Computed values

With ωB97M-V/SMD//B3LYP-D4, we obtain for the second intermediate in the aqueous cleavage of the Si-As bond of SiF3-AsH2 (a cluster model of arsenic-doped silicon) by F⁻ (3 further explicit waters, etchant at 1 mol/L, associative path; at this point: adduct) a Si-As Wiberg bond order (bond to the leaving group) of 0.75, an intrinsic atomic orbital charge on the central Si of 1.76 e, an intrinsic atomic orbital charge on the leaving As of -0.27 e and a Si-O Wiberg bond order (new bond) of 0.36.